DFT results

| compound | symmetry | theory | remark | result |
|---|---|---|---|---|
| LiSb₃O₄F₂ | Amm2, orthorhombic | PBEsol | doubtful | hole mass (harmonic mean over directions) 2.301 m_e |
| Zn₂CdBeTe₄ | P4̄m2, tetragonal | PBEsol | - | hole mass (harmonic mean over directions) 0.220 m_e; shear modulus (Hill average) 22.96 GPa; Young's modulus (Hill average) 59.74 GPa; elastic constant C11 85.22 GPa; elastic constant C12 23.64 GPa |
| Cs3RbAuI2Cl | Pm | PBEsol | doubtful | hole mass (harmonic mean over directions) 1.193 m_e |
| Cd₂GeS₄ | I4̄, tetragonal | PBEsol | doubtful | hole mass (harmonic mean over directions) 0.430 m_e |
| ordered In₀.₅Al₀.₅As₀.₂₅Sb₀.₇₅ | Pmm2, orthorhombic | PBEsol | - | hole mass (harmonic mean over directions) 0.071 m_e; shear modulus (Hill average) 25.73 GPa; Young's modulus (Hill average) 66.10 GPa; Poisson's ratio (Hill average) 0.285; Vickers hardness (empirical estimate) 3.885 GPa |
| Zn₄BeS₃Se₂ | R3m, rhombohedral | r2SCAN+D3(BJ)-ATM | - | hole mass (harmonic mean over directions) 0.431 m_e |
| MoCs₂F₅ | P4/mmm, tetragonal | PBEsol | not the ground state; doubtful | hole mass (harmonic mean over directions) 2.579 m_e |
| Cu₂MgSiTe₃Se | Cm, monoclinic | PBEsol | - | hole mass (harmonic mean over directions) 0.245 m_e; shear modulus (Hill average) 21.53 GPa; Young's modulus (Hill average) 57.36 GPa; Poisson's ratio (Hill average) 0.332; longitudinal speed of sound in a polycrystal 4.064 km/s |